DFT results

Compound	Space group	Case	Method	Remark	Result
Mo at the coincidence interface of Rh(111) with N-terminated WC-type TaN(0001)	-	substituting on the most compressed Rh site, one solute atom per 1.00 nm², matched at 16:13 surface cells, rotated by 13.9°, TaN strained by 1.5% and 1.5%	DFT (r2SCAN)	not checked against measurements; an idealized interface, with no sites tried inside the TaN	energy of the segregated solute minus that of the solute on a substitutional site in bulk Rh 0.00 eV
H at an interstitial site in amorphous In-Hf-Zn oxide (In:Hf:Zn = 3:1:2 at. ratio)	-	charge state +1, OH group bound to Zn (1.90 Å) and Hf (2.23 Å) through O, H···O distance to the next O 1.95 Å	DFT (r2SCAN)	a learned potential made the glass; this method's wavenumbers just missed their lab check	harmonic wavenumber of the O–H stretching mode 3590 cm^-1; O-H bond length 0.971 Å; Bader charge on H 0.58 e
AlN (P63mc) with S on 1.39% of the N sites (6.7×10²⁰ cm⁻³)	-	periodic array of neutral dopants, at the undoped r2SCAN lattice, site symmetry m, no spin-orbit coupling	TASK on r²SCAN geometries	not checked against measurements; other states lie between the host-like edges	computed energy gap between the highest occupied and lowest unoccupied bands of the doped cell on the k-point mesh 1.412 eV
amorphous In-Ga-O with In:Ga = 1:5	-	O atom (neighbours Ga at 1.83 Å (which has 4 O), Ga at 1.84 Å (4 O), In at 2.19 Å (6 O)), pristine structure from quench run 6, 1 eV line broadening, absolute energy scale set by the measured peak of ZnO	r²SCAN with a full core hole	not checked against measurements; a learned potential made the glass	σ_peak (O K-edge absorption, 1st of 3 peaks) 1.07 Mb; O K-edge absorption cross section at the 2nd of 3 peaks 0.95 Mb; absolute height of the 3rd of 3 oxygen K-edge absorption peaks 0.38 Mb
hydroxylated m-ZrO2(-111) slab with 4.5 bridge-bonded OH per nm² of surface	-	C atom (bonded to 3 H and N; one of 2 alike) of intact adsorbed HNMe2, θ = 0.75 nm⁻²	HSE06 ΔSCF on r²SCAN+rVV10 geometries	its lab check passed, but had no case like this	C 1s core ionization energy (relative to the vacuum level of the surface with no adsorbate, calibrated using one experimental peak) 290.68 eV
the reaction MoF6* + SiCl3* → MoF5* + SiCl3F* on Si-terminated Mo5Si3(110)	-	-	optB88-vdW//rev-vdW-DF2	this method puts whole depositions too far uphill	Δ_rE for separately adsorbed species -0.73 eV
amorphous multicomponent oxide with In, Ga and Zn cations in a mole ratio of 1:3:2	-	O atom (bonded to 1 In, 1 Ga and 1 Zn; 2.78 Å from the defect) at an O vacancy (charge 0; the missing O was bonded to 2 Ga and 1 Zn; nearest metals Ga at 1.7 Å, Ga at 1.7 Å, Zn at 2.8 Å, Ga at 3.2 Å and Ga at 3.3 Å)	DFT (r2SCAN)	not checked against measurements; a learned potential made the glass; with the core hole its sign may differ	O 1s binding energy shift in the initial-state approximation, relative to the O mean in the pristine film -0.04 eV; ΔE_B(O 1s, initial state) with respect to the same site in the defect-free cell 0.02 eV
O-modified Ge(100) (3.1 O atoms/nm² added to the clean p(2×2) buckled-dimer surface)	-	recoil ejection of O from the surface, O atom 0.13 Å below the topmost atom, with 2 O-Ge bonds to the surface, 7.963 eV recoil along the outward surface normal, 1.28 nm² cell, 0 K, single trajectory	r²SCAN molecular dynamics	-	m(O) within the atomic spheres at t = 5.55 fs 0.00 μ_B; m(O) within the atomic spheres at t = 11.51 fs 0.00 μ_B; m(O) within the atomic spheres at t = 17.35 fs 0.00 μ_B; m(O) within the atomic spheres at t = 26.32 fs 0.80 μ_B; m(O) within the atomic spheres at t = 37.54 fs 1.13 μ_B; m(O) within the atomic spheres at t = 50.85 fs 1.21 μ_B
monoclinic HfO2	P21/c	F on O's site next to Sc on Hf's site, charge +1, spin 1/2, on the O site with 3 Hf at a mean 2.08 Å, about C1 symmetry, nucleus: O with 3 Hf at 2.05 to 2.12 Å, 2.72 Å from the atom with the most spin	r²SCAN on HSE06 geometries	in a test radical the isotropic part was over 25% off the all-electron value	¹⁷O A_iso -8.29 MHz; A_dip(¹⁷O) (A∥ = A_iso + 2A_dip) -10.5 MHz
Si(110) covered with hydrogen except at the reacting site	-	band of the bend of SiH bonded to three Si (8 modes per cell) beside the reacting site before the step SnCl4(g) → SnCl3* + Cl* (at two bonded surface atoms (bare Si and bare Si)), computational cell 1.3 nm² in area	r²SCAN+rVV10	-	lowest harmonic frequency in the band 605 cm^-1; ν̃_harm of the band's highest-wavenumber component 642 cm^-1
capacitor at V = 0 (film: wurtzite Al0.67Sc0.33N (0001), both electrodes: TiN (111) with Ti termination)	-	8 cation planes thick, ordered alloy with zigzag chains of the rarer cation, rock-salt TiN strained to fit the film, single domain, with Al in place of the metal of the electrode's first plane at its top interface, polarized toward the top interface	LDA on r²SCAN+rVV10 geometries	not checked against measurements; the electrode is strained by up to 5.6%	electric field across the film thickness (negative when opposing the polarisation) 4.6 MV/cm
indium diffusing along a symmetric Σ3 (112)[1-10] tilt grain boundary in BCC molybdenum	-	-	RPBE	the same calculation in r2SCAN missed its lab check	Q ∥ [1-10] (incl. any defect formation) 3.51 eV; Q ∥ [11-1] (incl. any defect formation) 3.29 eV; activation energy difference relative to bulk diffusion, along the easiest direction -0.37 eV; Q_gb,min − Q_bulk + E_seg -0.58 eV
short-circuited NiAl/KNbO3/NiAl (001) heterostructure with Ni-terminated NiAl and with KNbO3 in the tetragonal P4mm phase	-	16 cation planes thick, ending in NbO2 below and KO above, CsCl-type NiAl strained to fit the film, abrupt single-domain model, polarized toward the top interface, reached by spontaneous reversal from the opposite polarity, planes counted from the interface that the polarization points away from	r²SCAN+rVV10	not checked against measurements	mean Bader charge per cation in cation plane 1 2.57 e; mean Bader charge per cation in cation plane 2 0.83 e; mean Bader charge per cation in cation plane 3 2.84 e; mean Bader charge per cation in cation plane 4 0.83 e; mean Bader charge per cation in cation plane 5 2.85 e; mean Bader charge per cation in cation plane 6 0.83 e
polar o-phase (Pca21) Hf0.5Zr0.5O2 (111) layer between two grounded Ir (111) contacts	-	6 cation planes thick, ordered alloy, fcc Ir strained to fit the film, abrupt single-domain model, polarization counted from cubic fluorite, with 1/2 O removed and 1/2 N added for each outermost cation at its top interface, polarized away from the top interface, at the interface that the polarization points away from	r²SCAN+rVV10	not checked against measurements	areal density of N(film)–Ir(electrode) contacts 13.3 per nm²; shortest N(film)–Ir(electrode) distance 2.05 Å; mean separation of film N and electrode Ir atoms in contact across the interface 2.08 Å; areal density of O(film)–Ir(electrode) contacts 2.2 per nm²; shortest O(film)–Ir(electrode) distance 2.17 Å; mean separation of film O and electrode Ir atoms in contact across the interface 2.17 Å
metal-insulator-metal stack (amorphous Al2O3, TaN(001) electrodes, O excess of 4.8 atoms/nm²)	-	Ta atom (bonded to 1 C at 1.82 Å and 5 N at 2.14 to 2.67 Å; bonded to the added C; 0.3 Å outside the electrode's outer plane) at C on O's site (2.1 Å into the amorphous Al2O3 from the electrode's outer plane) in a stack	PBEsol ΔSCF on r²SCAN geometries	atoms' shifts narrowly missed their lab check; one small model of the interface; the stack has a lower, rebuilt form	Fermi-referenced Ta 4f binding energy of the solid minus the vacuum-referenced value for TaF5 gas -12.08 eV; Ta 4f core-level shift relative to the mean binding energy inside the defect-free electrode -0.80 eV; Ta 4f binding energy shift due to initial-state effects, relative to the line averaged over the electrode interior before the defect is introduced -1.26 eV; Ta 4f final-state shift vs. the mean peak position in the electrode interior in the absence of the defect 0.46 eV
OH-terminated α-cristobalite SiO2(101) bearing 4.9 single Si–OH groups per square nanometer	-	C atom (in C6H15O6Si; bonded to 3 H and C; one of 3 alike) of the adsorbed product of the step O-Si(OEt)3* + O3 → O-Si(OEt)2(OCHMe-OOOH)* (earlier: Si(OEt)4 binds at O-H and loses OEt as EtOH), θ = 0.61 nm⁻²	HSE06 ΔSCF on r²SCAN+rVV10 geometries	not checked against measurements; the product may have lower forms	C 1s core-level shift (CLS) relative to C bonded to 3 H and C in gas-phase Si(OEt)4 0.32 eV